{"compound": "amorphous MoO3 with 4.1 OH/nm² (model of the native oxide on Mo)", "system": "tetrakis(dimethylamido)hafnium adsorbed on a full inhibitor layer of aniline (bound by aniline + OH* → C6H6N* + H2O; 2.7 per nm²), 1.46 nm² surface unit cell", "method": "rev-vdW-DF2//r2SCAN+rVV10", "remark": "not checked against measurements; one patch of a glass that a learned potential made", "molecular adsorption energy (negative if bound) [eV]": -1.50}
{"compound": "OH-terminated amorphous Al2O3 (7.2 OH nm⁻²)", "system": "MoCl5 adsorbed on a full inhibitor layer of ethanethiol (bound by EtSH + OH* → C2H5S* + H2O; 4.5 per nm²), less one molecule per cell,, 1.11 nm² surface unit cell", "method": "r2SCAN+rVV10", "remark": "not checked against measurements; one patch of a glass that a learned potential made; the slab has a lower form", "molecular adsorption energy (negative if bound) [eV]": -1.49}
{"compound": "amorphous Si3N4 with 4.3 NH2 and 4.3 NH per nm²", "system": "(cyclopentadienyl)tris(dimethylamido)hafnium adsorbed on a full inhibitor layer of benzenethiol (bound by PhSH + NH2* → C6H5S* + NH3; 3.4 per nm²), 1.16 nm² cell", "method": "rev-vdW-DF2//r2SCAN+rVV10", "remark": "not checked against measurements; one patch of a glass that a learned potential made; the slab has a lower form", "molecular adsorption energy (negative if bound) [eV]": -0.66}
{"compound": "OH-terminated amorphous SiO2 (4.1 OH nm⁻²)", "system": "bis(diethylamino)silane adsorbed on a full inhibitor layer of (dimethylamino)trimethylsilane (bound by SiMe3(NMe2) + H* → SiC3H9* + C2H7N; 2.8 per nm²), less one molecule per cell,, 1.45 nm² surface unit cell", "method": "HSE06-D3(BJ)//r2SCAN+rVV10", "remark": "not checked against measurements; one patch of a glass that a learned potential made; the slab has a lower form", "molecular adsorption energy (negative if bound) [eV]": -0.75}
{"compound": "bare Mo(110) surface", "system": "1,2,4-triazole adsorbed, 1.12 nm² surface unit cell", "method": "RPBE//r2SCAN+rVV10", "remark": "not checked against measurements", "molecular adsorption energy (negative if bound) [eV]": -0.77}
{"compound": "bare Ru(0001)", "system": "HfI4 adsorbed on a full inhibitor layer of butylphosphonic acid (bound by BuPO3H2 → PC4H10O3* + ½ H2; 5.7 per nm²), less one molecule per cell,, 1.57 nm² cell", "method": "r2SCAN+rVV10", "remark": "not checked against measurements; the reference layer relaxed to a lower form", "molecular adsorption energy (negative if bound) [eV]": -0.50}
{"compound": "bare Cu(111) surface", "system": "tetrakis(dimethylamido)hafnium adsorbed on a full inhibitor layer of thiophene (bound by thiophene → C4H3S* + ½ H2; 4.7 per nm²), 1.48 nm² surface unit cell", "method": "optB88-vdW//r2SCAN+rVV10", "remark": "not checked against measurements", "molecular adsorption energy (negative if bound) [eV]": -0.72}
{"compound": "bare W(110) surface", "system": "MoOCl4 adsorbed on a full inhibitor layer of butylphosphonic acid (bound by BuPO3H2 → PC4H10O3* + ½ H2; 5.4 per nm²), 1.48 nm² surface unit cell", "method": "optB88-vdW//r2SCAN+rVV10", "remark": "not checked against measurements; the adsorbed precursor is ionized, so this holds only at about one per cell", "molecular adsorption energy (negative if bound) [eV]": -2.24}
{"compound": "clean TiN(100)", "system": "RuO4 adsorbed on a full inhibitor layer of 1,2,4-triazole (bound by triazole → C2H2N3* + ½ H2; 5.6 per nm²), less one molecule per cell,, 1.78 nm² surface unit cell", "method": "optB88-vdW//r2SCAN+rVV10", "remark": "not checked against measurements", "molecular adsorption energy (negative if bound) [eV]": -4.82}
{"compound": "Cl-capped silicon (100)-(2×1) surface, one Cl on each atom of the dimers", "system": "PH3 adsorbed, 1.18 nm² surface unit cell", "method": "r2SCAN+rVV10", "remark": "not checked against measurements", "molecular adsorption energy (negative if bound) [eV]": -0.15}
{"compound": "OH-terminated amorphous HfO2 (6.7 OH nm⁻²)", "system": "(cyclopentadienyl)tris(dimethylamido)hafnium adsorbed on a full inhibitor layer of methanethiol (bound by MeSH + OH* → CH3S* + H2O; 3.3 per nm²), 1.19 nm² surface unit cell", "method": "rev-vdW-DF2//r2SCAN+rVV10", "remark": "not checked against measurements; one patch of a glass that a learned potential made", "molecular adsorption energy (negative if bound) [eV]": -0.88}
{"compound": "bare Pt(111) surface", "system": "MoOF4 adsorbed, 1.07 nm² surface unit cell", "method": "optB88-vdW//r2SCAN+rVV10", "remark": "not checked against measurements; its electronic state is in doubt", "molecular adsorption energy (negative if bound) [eV]": -0.53}